DFT results

[r2SCAN meta-GGA] PtTiSi (space group F-43m), under 4 GPa pressure: calculated minimum vertical band gap = 2.112 eV
[vdW-DF2] silver indium telluride (space group I-42m), -1% (110) biaxial strain: calculated minimum vertical band gap = 0.522 eV [expt.: unstrained AgInTe2 (I-42d): smallest direct gap = 1.12 eV (300 K, absorption)]
[DSH] B2AsSb (space group P-4m2), applied [100]–[001] shear of +4.5%: calculated minimum vertical band gap = 1.311 eV
[DFT (PBEsol)] Ra2AsI (space group R-3m), -3% strain along the [11-20] axis, no transverse cell relaxation: calculated minimum vertical band gap = 0.975 eV
[PBEsol0] MgBaPO4F (space group C2/c): calculated minimum vertical band gap = 7.967 eV, G_Hill = 30.19 GPa, modulus of elasticity (Hill average) = 81.78 GPa, ν_VRH = 0.354, longitudinal sound speed in the polycrystalline material = 5.515 km/s, v_t (polycrystal) = 2.620 km/s
[r2SCAN+D3(BJ)] Mo2SSe2Te (space group Pm), under biaxial strain of +2% in the (001) plane, other dimensions fixed: calculated minimum vertical band gap = 1.232 eV
[HSE06 hybrid DFT] ZnCd5SSe5 (space group R3), +1% (0001) biaxial strain: calculated minimum vertical band gap = 1.740 eV, strain energy per atom = 1.570 meV atom⁻¹, average of the two in-plane principal stresses (tension taken as positive) = 0.913 GPa
[HSE06 hybrid DFT] Mg3ZnO4 (space group P-6m2), +3% uniaxial strain along [11-20], other dimensions held: calculated minimum vertical band gap = 4.393 eV